Li<sub>4</sub>Ba<sub>3</sub>As<sub>4</sub> (Immm, #71); Boltzmann equation in r²SCAN; share of the lattice thermal conductivity that is tunnelling between modes at 300 K by the Boltzmann equation in r2SCAN 7.36 %; ratio of the lattice thermal conductivity in r2SCAN at 300 K in the best direction to that in the worst 1.8; lattice thermal conductivity in r2SCAN at 300 K in the worst direction 1.04 W/(m K); mean width of the phonons, as a share of their frequency, in r2SCAN at 300 K 3.0 %; mean lattice thermal conductivity at 300 K by the Boltzmann equation in r2SCAN 1.49 W/(m K)
CuHg<sub>2</sub>AlTe<sub>4</sub> (Pmn2<sub>1</sub>, #31); Boltzmann equation in r²SCAN+rVV10; share of the lattice thermal conductivity that is tunnelling between modes at 300 K by the Boltzmann equation in r2SCAN 7.97 %; ratio of the best direction's lattice thermal conductivity to the worst's at 300 K by the Boltzmann equation in r2SCAN 1.61; lattice thermal conductivity in its worst direction at 300 K by the Boltzmann equation in r2SCAN 0.83 W/(m K); mean width of the phonons, as a share of their frequency, at 300 K by the Boltzmann equation in r2SCAN 4.56 %; mean lattice thermal conductivity at 300 K by the Boltzmann equation in r2SCAN 1.06 W/(m K)